Simulation summary

SevenNet-l3i5 (machine-learned potential) run on BeZnO2 [Pmn21], -1% biaxial strain in the (001) plane finished: E_strain = 1.890 meV atom⁻¹, mean in-plane stress (negative in compression) = -3.287 GPa
MACE-MPA-0 (machine-learned potential) run on GeSi₇C₇Sn [P3m1], +0.5% uniaxial strain along [0001] finished: E_strain = 0.189 meV atom⁻¹, σ (uniaxial, tension positive) = 0.971 GPa
PBE+D3(BJ) run on SrPbSiGeO₆ [Pmmm], +1.5% biaxial strain in the (001) plane finished: E_strain = 6.236 meV atom⁻¹, mean in-plane stress (negative in compression) = 5.782 GPa
GFN1-xTB (tight binding) run on ordered Sn₀.₂₅Si₀.₇₅ [P4̄m2], -1% biaxial strain in the (110) plane finished: E_strain = 1.642 meV atom⁻¹, mean in-plane stress (negative in compression) = -1.092 GPa
PBEsol run on FeB₂ [Pnma], -1% biaxial strain in the (010) plane finished: E_strain = 3.261 meV atom⁻¹, mean in-plane stress (negative in compression) = -7.389 GPa
PET-OMat-S (machine-learned potential) run on MnFeP₂ [Pmn2₁], +6.75% shear strain between [001] and [100] finished: E_strain = 22.66 meV atom⁻¹, tangential stress = 9.691 GPa
vdW-DF-cx run on ordered W₀.₅Mo₀.₅ [Cmmm], -1% biaxial strain in the (100) plane (remark: doubtful: it includes the strain energy of another functional's geometry) finished: E_strain = 6.301 meV atom⁻¹
PET-OMAD-S (machine-learned potential) run on Ga₇AlP₃As₅ [Cm], -1.5% uniaxial strain along [001] finished: E_strain = 1.583 meV atom⁻¹, σ (uniaxial, tension positive) = -1.562 GPa